DFT results

According to r2SCAN+U, monoclinic Fe4O5F3 in Pc has an electron effective mass mn* (density of states) of 12 m₀, an effective DOS Nc (T = 300 K) of 1e+21 cm^-3, a spacing of the two lowest conduction bands in the spin channel of the CBM of 0.00 eV, a hole eff. mass of 7.8 m₀, a density of states effective mass of holes of 10 m₀ and a valence band effective density of states Nv at room temperature of 8.4e+20 cm^-3.
According to r2SCAN meta-GGA, tetragonal CaNi2GeP in I4mm has a wavelength of the dip in reflectivity of 630 nm and a reflectivity at the bottom of the spectral dip of 36 %.